Calculations on the band of the torsion of OH bonded to Si (mixed with the bend of OH bonded to Hf; one mode per cell) at the reacting site after the step O-Hf(C5H5)(NMe2)(OH)* + H2O → O-Hf(C5H5)(OH)2* + HNMe2 (earlier: HfCp(NMe2)3 binds at O-H and loses NMe2 as HNMe2, then H2O replaces the grafted group's NMe2 with OH, releasing HNMe2) on SiO₂(101) (α-cristobalite, 4.9 single silanols/nm²) (A_cell = 1.6 nm²) with PBEsol (remark: not checked against measurements; the product may have lower forms) yield an absolute IR intensity A per cell (E-field perpendicular to the surface) of 21 km/mol.